DFT results

## gas-phase ion-pair formation e⁻ + InH2(OEt) → InH(OEt)⁺ + H⁻ + e⁻
r²SCAN-D4//ωB97X-D3(BJ) results
remark: not checked against measurements
0 K thermochemical limit for the reaction: 8.98 eV